Computed values

Formula, Symmetry, System, experimental value, Theory, Result
dhcp aluminum, -, -, -, DFT-PBEsol, a 2.834 Å; c 9.342 Å
barium manganate(V), R-3m, "chromium at the manganese position (Cr_Mn), substituted fraction x = 1/4", -, DFT-PBEsol, a 5.663 Å; c 21.25 Å; avg. dopant–NN distance (4 neighbors) 1.698 Å; relative change in mean atomic volume 0.177 %
Sn5SiGe6, P31m, -, -, DFT-PBE, a 7.462 Å; c 7.075 Å
cadmium selenite, Pnma, "antimony at the selenium position (Sb_Se), with 25% antimony", -, DFT-PBEsol, a 6.221 Å; b-axis lattice constant 8.115 Å; c 5.411 Å; avg. dopant–NN distance (3 neighbors) 1.938 Å; relative change in mean atomic volume 1.070 %
ordered W0.75Mo0.25Se2, P-6m2, "phosphorus at the selenium position (P_Se) (site 2 of 4), substituted fraction x = 1/32", -, rVV10, a 3.356 Å; c 26.17 Å; avg. dopant–NN distance (3 neighbors) 2.432 Å; relative change in mean atomic volume -0.471 %
ordered CuGa0.5Al0.5O2, P2/m, -, -, DFT-PBE, a 5.120 Å; b-axis lattice constant 2.947 Å; c 5.986 Å
anatase-type ZrO2, I41/amd, "N substituting for O, 1 in 20", -, DFT-r2SCAN, a 4.026 Å; c 10.70 Å; avg. dopant–NN distance (3 neighbors) 2.170 Å; relative change in mean atomic volume 0.633 %
TaWSe4, -, freestanding sheet, -, DFT-PBEsol, a 3.352 Å; b-axis lattice constant 5.812 Å; average nearest-neighbor distance ⟨dNN⟩ 2.541 Å; thickness between the outermost atoms 3.373 Å; average distance between Ta and its 6 nearest neighbours 2.568 Å
SnGeO2, P4/nmm, -, -, rev-vdW-DF2, a 3.730 Å; c 9.223 Å
MgZn2SeTe2, Imm2, -, -, DFT-PBEsol, a 4.253 Å; b-axis lattice constant 4.287 Å; c 18.12 Å; theoretical density 4.919 g/cm^3; average nearest-neighbor distance ⟨dNN⟩ 2.574 Å; shortest interatomic distance 2.504 Å
ordered In0.5Ga0.5Se, P-3m1, "zinc at the gallium position (Zn_Ga), -1.2% biaxial strain in the (0001) plane, 1/8 doping", -, PBE+D3(BJ), a 3.847 Å; c 16.28 Å; avg. dopant–NN distance (4 neighbors) 2.495 Å; relative change in mean atomic volume -1.832 %
MgIn2S4, I41/amd, "Br substituting for S, 1 in 16", -, DFT-PBEsol, a 7.665 Å; c 10.75 Å; avg. dopant–NN distance (4 neighbors) 2.880 Å; relative change in mean atomic volume 1.709 %
ordered GeS0.5Se0.5, -, "indium at the germanium position (In_Ge) (next to 2 S and 1 Se) in a sheet, substituted fraction x = 1/16", -, DFT-PBEsol, a 3.862 Å; b-axis lattice constant 4.035 Å; thickness between the outermost atoms 2.727 Å; avg. dopant–NN distance (3 neighbors) 2.762 Å; ΔA_atom/A_atom -0.315 %
Pb3Ge3Si4, Cm, -, -, DFT-PBE, a 7.379 Å; b-axis lattice constant 4.301 Å; c 17.58 Å; theoretical density 5.718 g/cm^3; average nearest-neighbor distance ⟨dNN⟩ 2.545 Å; average distance between Pb and its 4 nearest neighbours 2.685 Å
Au2MgSiO4, P-3m1, -, -, DFT-PBE, a 2.867 Å; c 15.73 Å
chalcopyrite silver gallium selenide, -, -, "a = 5.992 Å, density = 5.7 g/cm³ (chalcopyrite, 298 K)", DFT-PBEsol, a 5.917 Å; c 11.11 Å; theoretical density 5.733 g/cm^3; average nearest-neighbor distance ⟨dNN⟩ 2.470 Å; shortest interatomic distance 2.426 Å